Q: What does DFT-PBEsol give for cubic La2FeAlO6 (#225) (12 GPa) (remark: doubtful: the cells may be in different spin or electronic states, so their differences needn't come from the stated change)?
A: The volume per atom is 10.2 Å³/atom.

Q: What does rVV10 give for trigonal ScGe2InTe5 (#156)?
A: The total density of states (TDOS) at EF is 0.148 states/eV per atom.

Task: estimate the DFT-PBEsol result for orthorhombic CoAl7 (#47) ((001) plane strained biaxially by +1.5%).
Answer: maximum first-shell Al–neighbour separation r_max 2.911 Å and ε⊥ (normal to the (001) plane) -1.109 %

Task: estimate the DFT-PBEsol result for tetragonal AgGaHf2O6 (#123).
Answer: density ρ 8.055 g/cc, avg. NN distance rNN 2.163 Å, a-axis lattice constant 4.003 Å, c-axis length 8.111 Å and ⟨dNN⟩ (Hf site, 6-fold coordination) 2.030 Å

Task: estimate the DFT-r2SCAN result for monoclinic Ge3C (#12).
Answer: N(E) within ~0.2 eV of EF 0.047 states/eV per atom

Q: What does rigid-ion Morse (force field) give for MgZnO2 (R-3m) (+2% biaxial strain in the (0001) plane, other dimensions held)?
A: The strain-induced change in total energy is 9.446 meV per atom and the mean biaxial stress (tension positive) is 7.768 GPa.

Q: What does DFT-HSE06 give for monoclinic SnSiO4 (#14) (7.5 GPa)?
A: The computed min. direct gap is 4.337 eV.

Q: What does rev-vdW-DF2 give for rhombohedral SnBiSbSe4 (#160)?
A: The volume per atom is 28.0 Å³/atom.

Q: What does DFT-PBEsol give for hexagonal WMo6C7 (#187)?
A: The a-axis lattice constant is 2.890 Å, the c-axis length is 19.66 Å, the density ρ is 9.849 g/cc, the avg. NN distance rNN is 2.180 Å, the shortest C nearest-neighbour distance is 2.179 Å and the maximum first-shell C–neighbour separation r_max is 2.186 Å.

Task: estimate the DFT-PBEsol result for LiAgSe (P4/nmm) (-1% biaxial strain in the (001) plane).
Answer: a-axis lattice constant 3.943 Å

Task: estimate the DFT-PBEsol result for orthorhombic PtCuAl4 (#65) (3 GPa).
Answer: N(E) within ~0.2 eV of EF 0.327 states/eV per atom

Task: estimate the DFT-PBE result for monoclinic TaCr5N6 (#8).
Answer: net magnetic moment μ 0.12 μB/atom

Task: estimate the PET-MAD-S 1.6 (machine-learned potential) result for tetragonal TaMoC2 (#123).
Answer: C44 75.91 GPa, isotropic Poisson ratio (VRH) 0.313, longitudinal sound velocity vl (polycrystalline) 6.183 km/s, shear sound speed (polycrystalline) 3.224 km/s and Debye temperature from elastic constants 486.8 K

Task: estimate the Vashishta (force field) result for 6H-SiC (#186) (P63mc starting geometry).
Answer: relative energy E_rel (reference: R3m structure) -0.58 meV per atom

Q: What does DFT-PBE give for tetragonal Pb2TiSnO6 (#123)?
A: The lowest optical-branch frequency at the BZ center (negative for an imaginary mode) is -231.7 cm-1.

Task: estimate the DFT-PBEsol result for monoclinic TiSiN2O (#9) (remark: doubtful).
Answer: electron effective mass m* 4.53 m_0

Q: What does DFT-PBE give for rhombohedral La3YO6 (#148)?
A: The a-axis lattice constant is 10.17 Å, the c-axis length is 11.84 Å, the density ρ is 5.658 g/cc, the avg. NN distance rNN is 2.320 Å, the shortest O nearest-neighbour distance is 2.279 Å and the maximum first-shell O–neighbour separation r_max is 2.536 Å.

Task: estimate the DFT-r2SCAN result for defect chalcopyrite CdGa2Se4 ((001) plane strained biaxially by +3%).
Answer: harmonic average of the effective mass of holes over crystal directions 0.657 m_0, strain-induced change in total energy 5.743 meV per atom and mean biaxial stress (tension positive) 1.144 GPa

Task: estimate the DFT-PBE result for rhombohedral W6Cr7 (#166) ((0001) plane strained biaxially by -1.5%).
Answer: volume per atom 13.5 Å³/atom

Q: What does HSE06@PBE give for monoclinic Al4GeO8 (#12) (in the unit cell of Ga4GeO8)?
A: The computed min. direct gap is 4.954 eV.

Q: What does PBE+D3(BJ) give for hexagonal SnWS4 (#187) (remark: without LO-TO splitting)?
A: The highest optical phonon frequency at Γ is 402 cm-1.

Q: What does WC give for orthorhombic Pt2GaSb (#31)?
A: The N(E) within ~0.2 eV of EF is 0.266 states/eV per atom.

Q: What does DFT-r2SCAN give for SnSi4C2Ge3 (Cm) (-1% biaxial strain in the (001) plane)?
A: The N(E) within ~0.2 eV of EF is 0.044 states/eV per atom, the strain-induced change in total energy is 2.503 meV per atom and the mean biaxial stress (tension positive) is -2.312 GPa.

Q: What does PET-MAD-S 1.6+D3(BJ) (machine-learned potential) give for ferroelectric LiTaO3 (#161) ((0001) biaxial strain, ε∥ = +2.25%, ε⊥ = 0) (remark: without LO-TO splitting)?
A: The highest optical phonon frequency at Γ is 900 cm-1.